{"formula": "Sn at the (21-31) twin boundary in hcp Ru", "case": "1.07 solute atoms per nm²", "xc": "DFT-r2SCAN", "remark": "this method missed its lab check", "segregation energy from its most stable site in bulk Ru (negative if bound) (most stable site) [eV]": -1.15}
{"formula": "Mo diffusion along the coincidence interface of Ru(0001) with Ta-terminated WC-type TaN(0001)", "case": "matched at 16:13 surface cells, rotated by 13.9°, TaN strained by 2.2% and 2.2%", "xc": "RPBE", "remark": "the same calculation in r2SCAN missed its lab check; an idealized interface; metastable, as the host can rebuild around the defect", "segregation energy from its most stable site in bulk Ru (negative if bound) [eV]": -0.11}